Q: What does PBEsol give for the (110) surface plane of tetragonal NaBi [P4/mmm] (d<sub>slab</sub> = 9.6 Å)?
A: The mean nearest-neighbour (NN) spacing is 3.251 Å, the height difference between the highest and lowest nuclei in the film is 7.647 Å and the shortest nearest-neighbor distance is 3.157 Å.

Q: What does PBE give for the (110) surface of ScTaMnCo [P4mm] (8.6 Å film) (remark: doubtful)?
A: The density of states N(E) averaged over approximately E<sub>F</sub> ± 0.2 eV is 1.150 states/eV per atom.

Task: estimate the SevenNet-0 (machine-learned potential) result for hexagonal ThPtPb [P-62m] (remark: doubtful: it relaxed to a cell whose proportions differ from the given one's by over 8%).
Answer: formation energy from the elements -0.8 eV per atom

Task: estimate the LDA result for the (010) surface plane of orthorhombic Ti<sub>2</sub>N<sub>2</sub>O [Cmc2<sub>1</sub>] (d<sub>slab</sub> = 6.0 Å) (remark: doubtful: it includes the strain energy of another functional's geometry).
Answer: surface formation energy 1.6 J/m^2

Q: What does r2SCAN+SOC give for a neutral W antisite on the Ge site (WGe) (next to 2 Ge, 3 Si and 5 W) in orthorhombic WGeSi [Amm2] (24 atoms per supercell)?
A: The density of states N(E) averaged over approximately E<sub>F</sub> ± 0.4 eV is 0.278 states/eV per atom.

Task: estimate the r2SCAN result for a S substitutional on Se (SSe) in cubic NiSe<sub>2</sub> [Pa-3] (1-in-16 replacement) (remark: doubtful: it includes the strain energy of another functional's geometry).
Answer: ΔE<sub>sub</sub> 0.1 eV

Task: estimate the PBEsol result for a two-dimensional crystal of GeBiSbSe<sub>4</sub> (remark: doubtful).
Answer: work function Φ 5.6 eV

Q: What does PBE give for MgSc [P4/mmm]?
A: The calculated electronic band gap is 0.0 eV.

Task: estimate the PBEsol result for orthorhombic Y<sub>2</sub>Sc<sub>3</sub>Al<sub>3</sub>N<sub>8</sub> [Pmm2] (remark: doubtful: it includes the strain energy of another functional's geometry).
Answer: formation energy from the elements -1.6 eV per atom

Task: estimate the PBE result for the neutral Sn self-interstitial (Sn<sub>i</sub>) in cubic AgSn<sub>2</sub> [Fm-3m] (Ag-rich environment, 24 atoms per supercell).
Answer: ΔE<sub>f</sub> 0.9 eV

Task: estimate the LDA result for a neutral Ti-on-Al antisite (site 3 of 3) in TiTaAl6 [Cmmm] (under +1.5% of biaxial strain in the (001) plane ({110} on the underlying tetragonal axes), 32-atom cell).
Answer: density of states N(E) averaged over approximately E<sub>F</sub> ± 0.4 eV 0.364 states/eV per atom

Task: estimate the PET-OMat-S+D3(BJ) (machine-learned potential) result for a neutral As-on-Ga antisite (site 1 of 3) in Ga5AlAs6 [R3] (24-atom cell, from the pure elements).
Answer: ΔE<sub>f</sub> 2.0 eV